{"formula": "Sc4PtAu3", "sg": "#47", "xc": "DFT-r2SCAN", "mean Bader charge (Sc) [e]": 1.67, "mean Bader charge (Pt) [e]": -1.87, "mean Bader charge (Au) [e]": -1.60}
{"formula": "Ru4AlSi3", "sg": "I4/mmm", "xc": "DFT-r2SCAN", "mean Bader charge (Ru) [e]": -1.13, "mean Bader charge (Al) [e]": 2.21, "mean Bader charge (Si) [e]": 0.76}
{"formula": "Na2CdO2", "sg": "#14", "xc": "DFT-r2SCAN", "mean Bader charge (Na) [e]": 0.85, "mean Bader charge (Cd) [e]": 1.05, "mean Bader charge (O) [e]": -1.38}
{"formula": "pentlandite-type Co8RhS8", "xc": "DFT-r2SCAN", "mean Bader charge (Co) [e]": 0.52, "mean Bader charge (Rh) [e]": 0.49, "mean Bader charge (S) [e]": -0.58}
{"formula": "Sc4Ni3Ru", "sg": "#123", "xc": "DFT-r2SCAN", "mean Bader charge (Sc) [e]": 1.48, "mean Bader charge (Ni) [e]": -1.42, "mean Bader charge (Ru) [e]": -1.66}
{"formula": "LiCe2HfS5", "sg": "#36", "xc": "DFT-r2SCAN", "mean Bader charge (Li) [e]": 0.87, "mean Bader charge (Ce) [e]": 1.83, "mean Bader charge (Hf) [e]": 2.09, "mean Bader charge (S) [e]": -1.32}
{"formula": "Cu13Si2", "sg": "#2", "xc": "DFT-r2SCAN", "mean Bader charge (Cu) [e]": -0.01, "mean Bader charge (Si) [e]": 0.07}
{"formula": "Bi2ScRhO6", "sg": "#14", "xc": "DFT-r2SCAN", "mean Bader charge (Bi) [e]": 1.94, "mean Bader charge (Sc) [e]": 2.08, "mean Bader charge (Rh) [e]": 1.36, "mean Bader charge (O) [e]": -1.22}
{"formula": "NaV3Cl8", "sg": "#166", "xc": "r2SCAN+U+rVV10", "mean Bader charge (Na) [e]": 0.86, "mean Bader charge (V) [e]": 1.57, "mean Bader charge (Cl) [e]": -0.70}
{"formula": "Cs2AuVS4", "sg": "#70", "xc": "r2SCAN+rVV10", "mean Bader charge (Cs) [e]": 0.83, "mean Bader charge (Au) [e]": 0.06, "mean Bader charge (V) [e]": 1.58, "mean Bader charge (S) [e]": -0.82}
{"formula": "Sn4AsSe3", "sg": "#139", "xc": "r2SCAN+rVV10", "mean Bader charge (Sn) [e]": 0.86, "mean Bader charge (As) [e]": -0.79, "mean Bader charge (Se) [e]": -0.89}
{"formula": "Mg3Al8", "sg": "#12", "xc": "DFT-r2SCAN", "mean Bader charge (Mg) [e]": 1.53, "mean Bader charge (Al) [e]": -0.57}